Calculated properties

Crystal  Case  Method  Remark  Result
gaseous NbF5(PH3)  name: pentafluoro(phosphine)niobium  CCSD(T)//ωB97X-D3(BJ)  not checked against measurements; DFT may falsely share the charge between the ion's pieces  adiabatic ionization energy (the cation is in loosely held pieces) 9.80 eV
gaseous NiMe2(cod)  name: (1,5-cyclooctadiene)dimethylnickel  r2SCAN-D4//ωB97X-D3(BJ)  not checked against measurements  adiabatic ionization energy (the cation is rearranged) 5.66 eV; anion vertical detachment energy 1.79 eV
gaseous Zn(NMe2)  name: (dimethylamido)zinc  PBE0-D3(BJ)//ωB97X-D3(BJ)  not checked against measurements; the ion is at best metastable  adiabatic ionization energy 7.14 eV
gaseous NiCl2(tmeda)  name: dichloro(tetramethylethylenediamine)nickel  B2GP-PLYP-D3(BJ)//ωB97X-D3(BJ)  not checked against measurements; a ground state's spin is unsure  adiabatic ionization energy 8.37 eV
gaseous WCl5(NHtBu)  name: (tert-butylamido)pentachlorotungsten  B2GP-PLYP-D3(BJ)//ωB97X-D3(BJ)  not checked against measurements; the ion is at best metastable  adiabatic ionization energy 8.84 eV
gaseous AsCl2(NiPr2)  name: dichloro(diisopropylamino)arsine  B2GP-PLYP-D3(BJ)//ωB97X-D3(BJ)  not checked against measurements; the ion is at best metastable  adiabatic ionization energy 7.99 eV